Compound, Symmetry, Case, Method, Remark, Result
MgZn₂SSe₂, "I4̄m2, No. 119", -, HSE06 hybrid DFT, -, volume 23.0 Å³ per atom
Zr₃GeO₈, "I4̄2m, No. 121", "rhodium-for-zirconium substitution (8-fold site), substituted fraction x = 1/6", TASK, -, M_tot per cell 1 μB; maximum atom-resolved spin moment 0.661 μB
TaTi₇Ru₆Cu₂, "Cm, No. 8", dopants close together, r2SCAN+SOC, doubtful: it includes the strain energy of another functional's geometry, energy change ΔE on forming the pair from isolated defects 0.053 eV
LaZnAl, Imm2, "(100) surface, 4.6 Å film", HSE06 hybrid DFT, -, E_vac − EF 3.50 eV
CaTaPd₆, "P4/mmm, No. 123", "neutral vacancy on the tantalum sublattice, 32-atom supercell", HSE06 hybrid DFT, doubtful, electronic density of states near the Fermi level (within about 0.4 eV) 0.405 states/eV per atom
nickel disulfide (NiS₂), -, "iridium-for-nickel substitution in a sheet, substituted fraction x = 1/8", r2SCAN meta-GGA, -, substitution energy E_sub 1.14 eV
(110)-oriented Ti₃FeIr₂ surface, "P4/mmm, No. 123", d_slab = 8.2 Å, r2SCAN meta-GGA, doubtful, surface energy 2.12 J/m^2
Mg4AlSn, P4/mmm, -, OFR2, -, electronic density of states near the Fermi level (within about 0.4 eV) 0.343 states/eV per atom
Te₂As₂S, "R3̄m, No. 166", -, HSE06+D3, -, electron band mass 0.11 m_0
(001)-oriented γ-lithium iron(III) oxide surface, "I4₁/amd, No. 141", d_slab = 4.1 Å, rigid-ion Morse (force field), -, surface energy 2.18 J/m^2
TaP, I41md, "S substituting for P, 1 in 18", r2SCAN meta-GGA, -, substitution energy E_sub -0.11 eV
RuAgF₆, "P3̄1c, No. 163", "oxygen-for-fluorine substitution, dopant: O, 2.78%", DFT (PBEsol), -, M_tot per cell 17 μB; maximum atom-resolved spin moment 1.676 μB
Mg₅Rh₄In, "P4/mmm, No. 123", -, DFT (PBEsol), without LO-TO splitting, highest optical phonon frequency at Γ 337 cm^-1
(010)-oriented TaMoSi surface, "Ima2, No. 46", d_slab = 6.0 Å, r2SCAN meta-GGA, -, E_vac − EF 3.99 eV
ZrTiAg, -, "thin film exposing the (101) face, approx. thickness 10 Å, Zn instead of the outermost Ag", DFT (PBEsol), -, E_vac − EF 3.88 eV
Mn₃Ge, "P6₃/mmc, No. 194", "beryllium-for-germanium substitution, dopant: Be, 8.33%", r2SCAN meta-GGA, doubtful: the cell isn't fully relaxed, electronic density of states near the Fermi level (within about 0.4 eV) 0.668 states/eV per atom; spin polarization near the Fermi level -23.35 %; M_tot per cell 117.4 μB; maximum atom-resolved spin moment 3.534 μB